According to DFT (PBEsol), Al4B2Hf3 (R32) has an incompressibility of 137 GPa. At the DFT (PBEsol) level, CGe3Pb2 (Cm) shows an incompressibility of 60 GPa. According to PET-OMat-S (machine-learned potential), AlMgNiPt (F-43m) has an incompressibility of 139 GPa. According to DFT (PBEsol), silicon(IV) oxide (Pna21) has an incompressibility of 16 GPa. When SiO2 (amorphous, silica glass) is measured, the bulk modulus is 37 GPa. At the PET-OMat-S (machine-learned potential) level, Cd3HgMg2Se6 (P3m1) shows an incompressibility of 44 GPa. At the DFT-LDA level, AlHfIrRu (F-43m) shows an incompressibility of 244 GPa. According to DFT (PBEsol), CuIr (I41/amd) has an incompressibility of 271 GPa. At the MACE-MPA-0 (machine-learned potential) level, MgGa2SnO6 (R3) shows an incompressibility of 167 GPa.